Calculations on free carriers (electrons) in tetragonal Sc2VO4(AsO4) (I-4m2, No. 119) with r2SCAN+SOC yield a highest power factor over relaxation time (300 K) of 5.4 ×10¹⁰ W/(m K² s), a highest power factor over relaxation time (600 K) of 12 ×10¹⁰ W/(m K² s) and a highest power factor over relaxation time (900 K) of 17 ×10¹⁰ W/(m K² s).